First-principles data

| crystal | symmetry | case | functional | result |
|---|---|---|---|---|
| Mg2Si2AsP3 | C2, monoclinic | (11-1) surface plane | band alignment (HSE06, as a correction to r2SCAN+rVV10) | HSE06 driving force for photocatalytic H₂ evolution at pH 7 0.13 eV; E(O₂/H₂O) − E_V (HSE06, pH 7) 0.54 eV; HSE06 limiting driving force for water splitting at pH 7 on the most stable surface 0.13 eV |
| Pd3S4 (palladium sulfide) | Fd-3m, cubic | (211) surface plane | r2SCAN meta-GGA | surface energy γ 0.75 J/m2 |